{"compound": "NbZrHf2S8", "space_group": "P-3m1", "system": "under biaxial strain of -2% in the (0001) plane", "method": "PBE+D3(BJ)", "average volume per atom [A^3/atom]": 20.0}